Computed values

crystal & system & theory & remark & quadrupole coupling C_Q of ¹⁷O [MHz] \\
\hline
low-density amorphous InGaZnO4 (5.24 g/cm³) & O atom (bonded to 3 In and 1 Ga; to 2 In and 1 Ga without the defect; 2.63 Å from the defect) at an O vacancy holding one H (charge -1; as H on metal; the missing O was bonded to 2 In and 1 Ga; nearest metals Ga at 1.8 Å, In at 2.2 Å, In at 2.5 Å, Ga at 3.2 Å and In at 3.5 Å) & HSE06 on r2SCAN geometries & such values missed their lab check; a learned potential made the glass; metals trap two of the electrons, and in HSE06 such forms are almost never as stable as charge +1; includes a lasting rearrangement of the glass & 3.63 \\